Within r2SCAN, the (10-11) face of Ir1 O6 Ru2 (space group P-3m1) (slab thickness = 11.2 Å) is found to have a density of states within about 0.2 eV of the Fermi energy of 0.276 states/eV per atom. The (311) surface of L12 TiPt3 (space group Pm-3m) (5.9 Å film) was studied in PBEsol, where its density of states within about 0.2 eV of the Fermi energy equals 0.803 states/eV per atom. The (10-10) face of Al3 Sc3 Si2 Zn1 (space group P-62m) (slab thickness = 11.6 Å) was studied in HISS, where its density of states within about 0.2 eV of the Fermi energy equals 0.224 states/eV per atom. The (110) face of Al5 Co2 Ir2 Ni1 (space group P2/m) (slab thickness = 5.3 Å) was studied in r2SCAN, where its density of states within about 0.2 eV of the Fermi energy equals 0.585 states/eV per atom. Within r2SCAN, a film with its surfaces parallel to the (100) planes of Al1 In8 (about 10 Å thick, with cadmium in place of the outermost indium) is found to have a density of states within about 0.2 eV of the Fermi energy of 0.388 states/eV per atom. Within r2SCAN+D3(BJ), Mo2Se3Te (space group Pm) is found to have a density of states within about 0.2 eV of the Fermi energy of 0.172 states/eV per atom. Within HISS, the (100) face of Ca1 Fe1 Mn1 Si2 (space group I-4m2) (slab thickness = 7.7 Å) is found to have a density of states within about 0.2 eV of the Fermi energy of 0.266 states/eV per atom and a highest spin magnetic moment among all atomic sites of 3.997 μ_B. The (110) surface of Au2AgZn (space group P4/mmm) (4.2 Å film) was studied in PBEsol, where its density of states within about 0.2 eV of the Fermi energy equals 0.264 states/eV per atom.